{"formula": "monoclinic HfO2(001) between TaN(001) electrodes", "case": "Hf atom (bonded to 4 O at 1.97 to 2.20 Å and 1 C at 2.19 Å; bonded to the added C; 2.9 Å into the monoclinic HfO2(001) from the electrode's outer plane) at C on O's site (2.2 Å into the monoclinic HfO2(001) from the electrode's outer plane) in a stack", "xc": "PBEsol ΔSCF on r2SCAN geometries", "remark": "atoms' shifts narrowly missed their lab check; one small model of the interface; the stack has a lower, rebuilt form; without the defect, a final state screened by an electron from the metal, up to 1 eV under the poorly screened one; a final state screened by an electron from the metal, up to 1 eV under the poorly screened one; the frozen core made Hf's shifts 21% too large in test molecules", "Hf 4f binding energy shift with respect to the same atom without the defect [eV]": -0.52, "initial-state Hf 4f binding energy shift relative to the same atom in the defect-free structure [eV]": -0.53, "final-state relaxation contribution to the Hf 4f BE shift vs. the same atom with no defect [eV]": 0.01}
{"formula": "diffusion of F toward the bulk at the Al-terminated θ-CuAl₂(001) surface", "case": "adsorbed fluorine at 9.6 atoms per nm² (7 per cell), only the most loosely bound atom below the surface, moving from its most favorable site at most 2.15 Å deep to the most favorable one between 2.15 and 5 Å deep", "xc": "BEEF-vdW + harmonic transition-state theory on rescaled rev-vdW-DF2 geometries and vibrations", "remark": "not checked against measurements; the layer reconstructs the surface, and other reconstructions may be lower; a whole plane shifted sideways, so it may depend on the slab's size; metastable, as a structure with a displaced host atom lies lower; a lower minimum on the outer side makes the barrier from there higher; the saddle leads to a state with a displaced host atom", "log₁₀ k (T = 200 °C, k in s⁻¹)": 6.6, "log₁₀ k (T = 300 °C, k in s⁻¹)": 7.7, "log₁₀ k (T = 400 °C, k in s⁻¹)": 8.5}
{"formula": "In diffusion along the coincidence interface between Ir (111) and the O-terminated (0001) face of α-quartz SiO₂", "case": "13:4 surface unit cells, twist angle 13.9°, in-plane strain in SiO₂ of -0.4% and -0.4%", "xc": "RPBE", "remark": "the same calculation in r2SCAN missed its lab check; an idealized interface", "ΔE_sub of In relative to the most stable In state there [eV]": 0.01, "energy of substitutional In paired with an Ir-site vacancy, relative to the lowest-energy In state there [eV]": 0.00}
{"formula": "4H-SiC", "case": "N substitutional on C next to a C vacancy, C_h–C_k site pair, M(q = 0) = 1 μ_B, M(q = -1) = 0 μ_B", "xc": "r2SCAN", "remark": "from an extrapolated curve; such barriers missed their lab check, and real ones can be far lower", "classical barrier for hole capture at charge state -1 (configuration-coordinate diagram) [eV]": 1.61}
{"formula": "cubic AlAs", "case": "C substitutional on As next to an As vacancy, charge 0, Cs symmetry, local vibrational mode: the 5th highest of 11 found about its light atoms, mostly of atoms other than the defect's C, in a phonon gap", "xc": "r2SCAN", "remark": "its lab check passed, but had no case like this; the defect has a further local mode, which wasn't calculated", "ν_harm [cm⁻¹]": 306}
{"formula": "N_O-H complex near the a-Al₂O₃/a-InGaZnO₄ interface", "case": "0.2 Å into the a-InGaZnO₄ from interface 1", "xc": "r2SCAN", "remark": "one site in one model; includes a wider rearrangement of the stack; its depth differs with its charge; the passivant doesn't stay bonded at the defect; not checked against measurements", "binding energy Eb referenced to an isolated H atom, positive for a bound state, with the defect charge unchanged at +5 [eV]": 3.24, "binding energy Eb referenced to an isolated H atom, positive for a bound state, with the defect charge unchanged at +4 [eV]": 3.87}
{"formula": "amorphous oxide of In and Ga in the atomic ratio 2:1", "case": "O atom (neighbours Ga at 1.80 Å (which has 4 O), Ga at 1.85 Å (4 O), In at 2.24 Å (6 O); 1.92 Å from the defect) at an O vacancy (charge +2; the missing O was bonded to 3 Ga; nearest metals Ga at 2.2 Å, Ga at 2.5 Å, Ga at 2.6 Å, Ga at 2.8 Å and Ga at 3.1 Å)", "xc": "HSE06 ΔSCF on r2SCAN geometries", "remark": "not checked against measurements; a learned potential made the glass; the structure isn't a minimum in HSE06; without the cell's charged background, about 0.2 eV higher per unit of positive charge", "O 1s core-level binding energy shift relative to the O average in the defect-free film [eV]": 0.59}
{"formula": "Ru(0001) + 1/4 ML O (hcp hollows, 2×2)", "case": "band of the C-C stretch of CH bonded to two C and two Ru (mixed with the bend of CH bonded to two C and two Ru; C-C stretch of CH bonded to two C and Ru; one mode per cell) at the reacting site after the step RuCp2 → C10H9Ru* + H* (RuCp2 dissociates at a C-H bond of a ring), cell covering 1.0 square nanometres", "xc": "PBEsol", "remark": "such values missed their lab check in r2SCAN+rVV10; the product may have lower forms", "ν̃_harm [cm⁻¹]": 941}
{"formula": "decomposition of Ta(CH₃)₃Cl₂* to Ta(CH₃)₃Cl* + Cl* over silicon-terminated TaSi₂(10-12) with preadsorbed iodine (6.5 atoms/nm²)", "case": "1.53 nm² of surface per periodic cell", "xc": "optB88-vdW//rev-vdW-DF2", "remark": "the same calculation in rev-vdW-DF2 missed its lab check on clean surfaces' barriers; the saddle has no imaginary mode on a rigid slab; the surface itself rearranges; the layer rearranges into a higher form than its reference, and a lower one may exist; the search may have missed a lower arrangement of the layer; the saddle is mainly another motion than the bond's breaking; it binds differently on the clean surface", "transition-state destabilization relative to the clean surface, both energies referenced to the gas (positive = less stable) [eV]": 2.05}
{"formula": "amorphous TiSi₂O₆ network", "case": "one N2 molecule, static, min.-energy site, 1 cell, d(center–nearest atom) = 3.07 Å in pristine glass, min. contact d(N···O) = 2.94 Å", "xc": "r2SCAN+rVV10", "remark": "a learned potential made the glass", "highest harmonic eigenfrequency of the guest with the glass immobilised [cm⁻¹]": 2490, "rigid-host harmonic frequency ω of guest mode 2 (in descending order of frequency) [cm⁻¹]": 150, "3rd highest guest harmonic frequency in the frozen-host approximation [cm⁻¹]": 120, "4th largest harmonic wavenumber of the guest species with the host immobilized [cm⁻¹]": 110, "5th largest harmonic wavenumber of the guest species with the host immobilized [cm⁻¹]": 70, "6th largest harmonic wavenumber of the guest species with the host immobilized [cm⁻¹]": 40}
{"formula": "dissociation of adsorbed Ni(CH₂CHCH₂)₂ into adsorbed Ni(CH₂CHCH₂)(CH₂CCH₂) and adsorbed H on the Si-terminated (111) surface of NiSi₂ precovered with 7.8 H per nm²", "case": "1.15 nm² of surface per periodic cell", "xc": "harmonic transition-state theory on optB88-vdW//rev-vdW-DF2", "remark": "the same calculation in rev-vdW-DF2 missed its lab check on clean surfaces' barriers; the layer rearranges into a higher form than its reference, and a lower one may exist; the barrier may be too low, as DFT didn't follow the whole path; may be too fast, as any rise to the separated fragments isn't counted", "log10 of the forward rate constant in s⁻¹ at 200 °C": -0.8, "log10 of the forward rate constant in s⁻¹ at 300 °C": 1.8, "log10 of the forward rate constant in s⁻¹ at 400 °C": 3.6, "log10 of the probability of reaction per impinging gas molecule at 300 °C, provided the layer does not block it": -3.9}
{"formula": "8-formula-unit SrTiO₃ perovskite supercell with 2 Bi substituted for Sr and 2 Sc for Ti", "case": "one SQS realization, cell and ions fully relaxed at 0 GPa, Cc, axes apc ≤ bpc ≤ cpc", "xc": "PBEsol", "remark": "not checked against measurements; the cell is polar, so this may be a frozen ferroelectric's response; omits the quantum motion that keeps real SrTiO3 non-polar; includes local shifts around the defects", "polarization P from ionic displacements and formal charges [μC cm⁻²]": 31.7}
{"formula": "bare InP(110) surface", "case": "etch step *InBr + Br2(g) → *InBr-Br + Br (on 1 P), where Br is shared with In (Br2 splitting its Br-Br bond; once the site has reacted with 1 Br2), simulation cell with a 1.47 nm² cross-section parallel to the surface", "xc": "r2SCAN+rVV10", "remark": "the saddle covers only a later part of the step", "indium-bromine distance in the transition-state geometry, for the bond that forms [Å]": 2.99, "Br-Br distance at the transition state, a bond that the reaction breaks [Å]": 3.44, "lower bound on the imaginary-mode wavenumber of the transition state [cm⁻¹]": 43}
{"formula": "solid Mg2(C9H20NSi)4 (C9H20NSi has SMILES C[Si](C)(C)[N-]C1CCCCC1)", "case": "crystalline molecular solid, P-1 symmetry, primitive-cell Z = 1", "xc": "r2SCAN-D4//rev-vdW-DF2", "remark": "the same calculation in rev-vdW-DF2 missed its lab check on differences between like compounds; melting and decomposition are ignored; this method overstates metal-organics' vapor pressures, on average over tenfold; a very soft mode may overstate the entropy and pressure", "log10(p_vap/Pa) at 25 °C": -10.8, "log10(p_vap/Pa) at 225 °C": 2.0, "log10(p_vap/Pa) at 275 °C": 3.7, "log10(p_vap/Pa) at 325 °C": 5.2, "T_sub at a vapor pressure of 1 Torr [K]": 502}
{"formula": "amorphous oxide of Ga and Zn in the atomic ratio 1:5", "case": "O atom (neighbours Ga at 1.85 Å (which has 4 O), Zn at 1.97 Å (4 O), Zn at 2.01 Å (4 O), Zn at 2.03 Å (3 O); 3.35 Å from the defect) at an O vacancy (charge 0; the missing O was bonded to 4 Zn; nearest metals Zn at 1.5 Å, Zn at 1.7 Å, Zn at 2.4 Å, Zn at 2.9 Å and Zn at 3.0 Å), 1 eV broadening, energies calibrated against the measured ZnO peak", "xc": "r2SCAN with half a core hole", "remark": "not checked against measurements; a learned potential made the glass; includes a lasting rearrangement of the glass", "O K-edge peak absorption cross section (single peak) [Mb]": 1.55}
{"formula": "sulfur interstitial in the subsurface region of PtSi(011) (Si-terminated)", "case": "cell convention b < a < c, S, 1.3 nm⁻², most stable site located 2.37–4.73 Å under the surface", "xc": "BEEF-vdW on rescaled rev-vdW-DF2 geometries", "remark": "the same calculation in rev-vdW-DF2 missed its lab check on pure metals; metastable, as a structure with a displaced host atom lies lower", "absorption energy (S referenced to gas-phase H₂S − H₂, negative = exothermic) [eV]": 3.45, "energy relative to adsorbed S [eV]": 4.37}